Simulation summary

* Cd2BeS2Se (P3m1): PBE V/N 23.1 A^3/atom
* GaAlB2N4 (P3m1), at 8 GPa: revPBE+D3(BJ) V/N 8.9 A^3/atom